r2SCAN+D3(BJ)-ATM predicts that the (010) surface of Ti3Mo5 (space group C2/m) (6.7 Å film) has an E_vac − E_F of 4.71 eV.
r2SCAN meta-GGA predicts that the (100) surface of MnNiP (space group P4/nmm) (8.4 Å film) has an average distance from each atom to its closest neighbor of 2.286 Å, a z_max − z_min of the slab's atomic positions of 7.257 Å and a minimum atomic pair distance r_min of 2.219 Å.
MACE-MPA-0 (machine-learned potential) gives triclinic AgAuHgO4 (space group P-1) a ΔE_f of -0.25 eV/atom.
DFT (PBEsol) gives P substituting for Se (site 3 of 3) in La6GeSe5 (space group C2/m) (1 in 15) a mean density of states in a window of roughly ±0.4 eV centred on E_F of 0.477 states/eV per atom.